Calculated properties

NbC (100)–ML PdSe2 interface | r²SCAN+rVV10 with HSE06 band edges (remark: the sheet didn't stay whole; this method failed a lab check: a barrier's change between two contacts, against spectra) | barrier height Φ_Bn 0.759 eV | barrier height Φ_Bp 1.49 eV
Ta (110) [Im-3m] on a ZnAs2 (100) [P2_1/c] substrate | r²SCAN+rVV10 with HSE06 band edges (remark: this method failed a lab check: a barrier's change between two metals on one substrate) | barrier height Φ_Bn 0.427 eV | barrier height Φ_Bp 0.453 eV
Y2O3 (110) covered by CuZn (110) | r²SCAN+rVV10 with HSE06 band edges | barrier height Φ_Bn 2.18 eV
polar orthorhombic hafnia-type ZrO2 (210) covered by Ni (001) | r²SCAN+rVV10 with HSE06 band edges | barrier height Φ_Bn 1.81 eV; vs lab value: Ni on ZrO2 (cubic): Schottky barrier for electrons 2.04 eV (single crystal, (001) face, yttria-stabilised, about 0.5 monolayer Al at interface, from gap 5.80 eV minus hole barrier, XPS)
Ag (100) [Fm-3m] on a Ba2ZnN2 (001) [I4/mmm] substrate | r²SCAN+rVV10 with HSE06 band edges (remark: this method failed a lab check: a barrier's change between two metals on one substrate) | barrier height Φ_Bn 0.947 eV | barrier height Φ_Bp 0.236 eV
Nb2GaC (0001) [P6_3/mmc] on a SrCl2 (111) [Fm-3m] substrate | r²SCAN+rVV10 with HSE06 band edges (remark: this method failed a lab check: a barrier's change between two metals on one substrate) | barrier height Φ_Bn 2.01 eV | barrier height Φ_Bp 4.64 eV
Ni3Si (100) [Pm-3m] on a BiOCl (001) [P4/nmm] substrate | r²SCAN+rVV10 with HSE06 band edges (remark: this method failed a lab check: a barrier's change between two metals on one substrate) | barrier height Φ_Bn -0.322 eV | barrier height Φ_Bp 3.68 eV
NiSi2 (111)–ML GeS interface | r²SCAN+rVV10 with HSE06 band edges (remark: the sheet didn't stay whole; this method failed a lab check: a barrier's change between two contacts, against spectra) | barrier height Φ_Bn 1.28 eV | barrier height Φ_Bp 1.12 eV
LaRh (010) [Cmcm] on a Ba2CaWO6 (112) [I4/m] substrate | r²SCAN+rVV10 with HSE06 band edges (remark: this method failed a lab check: a barrier's change between two metals on one substrate) | barrier height Φ_Bn 0.226 eV | barrier height Φ_Bp 4.02 eV
Fd-3m LuRh2(110) on R-3m LaSb5O12(10-14) | r²SCAN+rVV10 with HSE06 band edges (remark: this method failed a lab check: a barrier's change between two metals on one substrate) | barrier height Φ_Bn 0.966 eV | barrier height Φ_Bp 3.74 eV
Cu (100) [Fm-3m] on a K3OI (100) [Pm-3m] substrate | r²SCAN+rVV10 with HSE06 band edges (remark: this method failed a lab check: a barrier's change between two metals on one substrate) | barrier height Φ_Bn 0.209 eV | barrier height Φ_Bp 2.15 eV
Sr-terminated SrHfO3 (101) covered by Zn (0001) | r²SCAN+rVV10 with HSE06 band edges | barrier height Φ_Bn 2.33 eV
PtSn (10-10) [P6_3/mmc] on a Sc2Si2O7 (010) [C2/m] substrate | r²SCAN+rVV10 with HSE06 band edges (remark: this method failed a lab check: a barrier's change between two metals on one substrate) | barrier height Φ_Bn 2.18 eV | barrier height Φ_Bp 4.21 eV
Ag(111) on SnO2(110) (rutile structure) | r²SCAN+rVV10 with HSE06 band edges | barrier height Φ_Bn -0.344 eV; vs lab value: Ag on SnO2: Schottky barrier for electrons 0.65 eV (298 K, photoresponse)
Ba contact on BAs (110) | r²SCAN with HSE06 band edges (remark: this method failed a lab check: a barrier's change between two contacts on one III–V crystal; this method failed a lab check: a barrier's change between two nitrides or other such compounds on Si or Ge) | barrier height Φ_Bn 1.42 eV | barrier height Φ_Bp 0.342 eV
Co (10-10)–ML ZrS2 interface | r²SCAN+rVV10 with HSE06 band edges (remark: this method failed a lab check: a barrier's change between two contacts, against spectra) | barrier height Φ_Bn 0.479 eV | barrier height Φ_Bp 1.51 eV
Li (110) [Im-3m] on a B6As (10-11) [R-3m] substrate | r²SCAN+rVV10 with HSE06 band edges (remark: this method failed a lab check: a barrier's change between two metals on one substrate) | barrier height Φ_Bn 0.792 eV | barrier height Φ_Bp 2.60 eV
Zr on InAlP2(001) | r²SCAN with HSE06 band edges (remark: this method failed a lab check: a barrier's change between two contacts on one III–V crystal; this method failed a lab check: a barrier's change between two nitrides or other such compounds on Si or Ge) | barrier height Φ_Bn 1.02 eV | barrier height Φ_Bp 1.21 eV
monolayer PtS2 on AuAl2(111) | r²SCAN+rVV10 with HSE06 band edges (remark: the sheet didn't stay whole; this method failed a lab check: a barrier's change between two contacts, against spectra) | barrier height Φ_Bn 1.04 eV | barrier height Φ_Bp 1.61 eV
polar orthorhombic hafnia-type HfO2 (100) covered by Nb (110) | r²SCAN+rVV10 with HSE06 band edges | barrier height Φ_Bn 1.73 eV
TiC contact on Si (100) | r²SCAN with HSE06 band edges (remark: this method failed a lab check: a barrier's change between two nitrides or other such compounds on Si or Ge) | barrier height Φ_Bn 0.235 eV | barrier height Φ_Bp 0.884 eV
TiN (100) [Fm-3m] on an AgScO2 (01-12) [R-3m] substrate | r²SCAN+rVV10 with HSE06 band edges (remark: this method failed a lab check: a barrier's change between two metals on one substrate) | barrier height Φ_Bn 0.451 eV | barrier height Φ_Bp 3.07 eV
VN (100) [Fm-3m] on a TeO2 (101) [P4_12_12] substrate | r²SCAN+rVV10 with HSE06 band edges (remark: this method failed a lab check: a barrier's change between two metals on one substrate) | barrier height Φ_Bn 1.21 eV | barrier height Φ_Bp 2.92 eV
HfSiS–ML SnO interface | r²SCAN+rVV10 with HSE06 band edges (remark: this method failed a lab check: a barrier's change between two contacts, against spectra) | barrier height Φ_Bn 2.49 eV | barrier height Φ_Bp 1.50 eV
monolayer phosphorene on ZrN(100) | r²SCAN+rVV10 with HSE06 band edges (remark: this method failed a lab check: a barrier's change between two contacts, against spectra) | barrier height Φ_Bn 0.128 eV | barrier height Φ_Bp 1.39 eV
IrO2 (110)–ML ZrS2 interface | r²SCAN+rVV10 with HSE06 band edges (remark: this method failed a lab check: a barrier's change between two contacts, against spectra) | barrier height Φ_Bn 0.853 eV | barrier height Φ_Bp 1.13 eV
Ta2O5 (100) covered by Pt3Sn (111) | r²SCAN+rVV10 with HSE06 band edges | barrier height Φ_Bn 1.09 eV
Ag (110) [Fm-3m] on an InN (11-20) [P6_3mc] substrate | r²SCAN+rVV10 with HSE06 band edges (remark: this method failed a lab check: a barrier's change between two metals on one substrate) | barrier height Φ_Bn -0.488 eV | barrier height Φ_Bp 1.17 eV
CoSi2 (110) [Fm-3m] on a LuTaO4 (010) [P2/c] substrate | r²SCAN+rVV10 with HSE06 band edges (remark: this method failed a lab check: a barrier's change between two metals on one substrate) | barrier height Φ_Bn 0.862 eV | barrier height Φ_Bp 4.85 eV
Re (0001) [P6_3/mmc] on a ZrO2 (101) [P4_2/nmc] substrate | r²SCAN+rVV10 with HSE06 band edges (remark: this method failed a lab check: a barrier's change between two metals on one substrate) | barrier height Φ_Bn 1.72 eV | barrier height Φ_Bp 3.97 eV
PtSe2 (0001) [P-3m1] on a LaCuO2 (01-12) [R-3m] substrate | r²SCAN+rVV10 with HSE06 band edges (remark: this method failed a lab check: a barrier's change between two metals on one substrate) | barrier height Φ_Bn 2.67 eV | barrier height Φ_Bp 1.14 eV
Rh(111) on ScPO4(100) (zircon structure) | r²SCAN+rVV10 with HSE06 band edges | barrier height Φ_Bn 2.49 eV